Computed values

With ωB97M-V//ωB97X-D3(BJ), we obtain for the gas-phase dissociative electron attachment e⁻ + Si(NMe2)2(OiPr) → Si(NMe2)2 + OiPr⁻ (remark: not checked against measurements) a thermochemical threshold at 0 K of 1.12 eV. Calculations on H adatom on Ir(111) precovered with 5.8 I atoms per nm² (1.03 nm² cell) with optB88-vdW//rev-vdW-DF2 (remark: the same calculation in rev-vdW-DF2 missed its lab check on clean surfaces) yield a formation energy relative to H2(g) of -0.45 eV and a ΔE_ads relative to the clean surface (positive = weaker adsorption) of 0.02 eV.